First-principles data

Crystal; Space group; Theory; Bulk modulus B_0 [GPa]
NbSiSb; P4/nmm; MACE-MPA-0 (machine-learned potential); 171